Computed values

formula	space group	theory	remark	formation energy referenced to the Pm phases of Ge4SeTe3 and Ge4SeS3 [meV per atom]
Ge4SeTeS2	Pm, #6	HSE06	doubtful: it includes the strain energy of another functional's geometry	-6.429